First-principles data

| compound | space group | case | method | remark | smallest-magnitude principal value of the ⁶⁹Ga hyperfine tensor [MHz] | intermediate-magnitude principal value of the ⁶⁹Ga hyperfine tensor [MHz] | largest-magnitude principal value of the ⁶⁹Ga hyperfine tensor [MHz] |
|---|---|---|---|---|---|---|---|
| beta-gallium oxide | - | vacancy–Sn complex (V_Ga–Sn_Ga), charge -1, spin 1/2, on the Ga site with 4 O at a mean 1.84 Å and the Ga site with 4 O at a mean 1.84 Å, about Cs symmetry, nucleus: Ga with 6 O at 1.93 to 2.11 Å, 1.99 Å from the atom with the most spin, mean of 2 alike | hybrid DFT (HSE06) | this charge is never the stable one; the isotropic part lacks core polarization | -82.8 | -83.2 | -85.2 |
| wurtzite gallium nitride | - | Sc–Li complex (Sc_Ga–Li_Ga), charge -1, spin 1/2, about C1 symmetry, nucleus: Ga with 4 N at 1.94 to 1.95 Å, 3.51 Å from the atom with the most spin | hybrid DFT (HSE06) | the isotropic part lacks core polarization | -8.91 | -10.2 | -10.5 |
| zinc-blende gallium phosphide | - | H–vacancy complex (Hᵢ–V_Ga), charge 0, spin 1, about C3v symmetry, nucleus: Ga with 4 P at 2.34 to 2.37 Å, 2.34 Å from the atom with the most spin, mean of 3 alike | hybrid DFT (HSE06) | the isotropic part lacks core polarization | -23.5 | -24.8 | -26.2 |
| zinc-blende gallium arsenide | F4̄3m | Fe interstitial defect (Feᵢ), charge +2, spin 2, about C3v symmetry, nucleus: Ga with 4 As at 2.44 to 2.51 Å, 5.12 Å from the atom with the most spin | hybrid DFT (HSE06) | the isotropic part lacks core polarization | -8.70 | -8.70 | -9.83 |